## monoclinic Na₂PbPuCl₈ (space group P2/m)
r2SCAN+rVV10 results
shortest Pu–Cl bond length: 2.60 Å
shortest Na–Cl bond length: 2.68 Å
shortest Pb–Cl bond length: 2.76 Å

## triclinic In₄Sn₃O₁₂ (space group P1)
r2SCAN results
stiffness coefficient c44: 72.1 GPa
stiffness coefficient c55: 88.0 GPa
stiffness coefficient c66: 82.3 GPa
stiffness coefficient c14: -10.4 GPa
stiffness coefficient c15: 16.1 GPa
stiffness coefficient c16: -4.3 GPa

## monoclinic CsBa₂VCl₈ (space group P2/m)
r2SCAN+U+rVV10 shifted to the HSE06 gap results
589 nm refractive index along an indicatrix axis inclined at 9° to a: 1.75
principal refractive index at 589 nm (axis nearly normal to the ab plane): 1.77
refractive index along the b axis at 589 nm: 1.77

## triclinic CeAgBr₆ (space group P-1)
r2SCAN+rVV10 results
mean atomic volume: 33 A^3/atom